First-principles data

crystal	space group	theory	computed widest band gap in the vicinity of the Fermi level [eV]	computed energy gap between occupied and unoccupied states [eV]
Ba2LaNbO6 (barium lanthanum niobium oxide)	C2/m	HSE06	4.593	4.593